First-principles data

r2SCAN predicts that a (0001)-oriented rhombohedral LiRuGe surface [R-3m] has a specific surface energy of 0.18 J/m2.
r2SCAN predicts that a (20-1)-oriented alpha-thorium dicarbide surface has a specific surface energy of 1.64 J/m2.
r2SCAN gives a (121)-oriented orthorhombic DyScS3 surface [Pnma] (another cut) a specific surface energy of 0.82 J/m2.
r2SCAN predicts that a (111)-oriented tetragonal pentatungsten trisilicide surface has a specific surface energy of 2.58 J/m2.
r2SCAN+rVV10 gives a (10-3)-oriented monoclinic Zr4Te3 surface [C2/m] a specific surface energy of 0.62 J/m2.
r2SCAN gives a (0001)-oriented trigonal Na3Bi4Te8 surface [P-3m1] a specific surface energy of 0.08 J/m2.
r2SCAN gives a (001)-oriented monoclinic PtRhO2N surface [P21/c] a specific surface energy of 1.49 J/m2.
r2SCAN+rVV10 gives the (112) surface of alpha-KHF2 [I4/mcm] a specific surface energy of 0.33 J/m2.
r2SCAN predicts that the (01-12) surface of ScB6S4 [R-3] has a specific surface energy of 0.87 J/m2.
r2SCAN+rVV10 predicts that a (311)-oriented cubic AcAuH2 surface [Fm-3m] has a specific surface energy of 0.74 J/m2.
r2SCAN gives a (0001)-oriented trigonal Pb5Bi3Te10 surface [P-3m1] a specific surface energy of 0.07 J/m2.
PBE gives a (111)-oriented cubic ordered Ba0.5Sr0.5Ir2 surface [F-43m] a specific surface energy of 0.87 J/m2.